DFT results

1. orthorhombic BaCuS₃Sc (space group Cmcm, orthorhombic), copper monovacancy, in the growth that favours it most: r²SCAN with HSE06 band edges defect formation energy E^f for a mid-gap Fermi level -0.05 eV